DFT results

- YCuP2 (space group No. 129): r²SCAN absorption of a small sphere in water (400 to 700 nm) 16 μm²/μm³, absorption of a small sphere in water (700 to 1350 nm) 6.7 μm²/μm³